Within transition-state theory on r²SCAN+rVV10 (no better than guessing on published processes), the initial uptake of methoxo(methyl)bis(methylcyclopentadienyl)hafnium with no inhibitor on clean (0001) surface of ruthenium in comparison with amorphous HfO2 bearing 6.7 OH per square nanometer (precursor supplied at 10 Pa) (remark: this method missed its lab check on sticking probabilities; first steps on ideal surfaces, not a film's selectivity; one patch of a glass that a learned potential made; this approach missed its lab check on selectivity; uptake on HfO2 may be too low; uptake on Ru(0001) may be too high) is found to have a log10 of the uptake rate on Ru(0001) over that on HfO2 (250 °C) of 2.6 and a log10 of the uptake rate on Ru(0001) over that on HfO2 (350 °C) of 3.3.